Calculated properties

- orthorhombic yttrium molybdate in Pbcn: r²SCAN modulus of elasticity in shear 16 GPa, Young's modulus (Y) 41 GPa
- ordered Rb₀.₅Li₀.₅ScO₂ in P6₃/mmc: HSE ΔE_f -2.9 eV per atom
- BaAuC₆ (barium gold carbide) in Pmm2: r2SCAN+rVV10 net magnetic moment μ 0.0 μB per atom
- Lu2C in Fd-3m: r2SCAN+D4 bulk modulus 81 GPa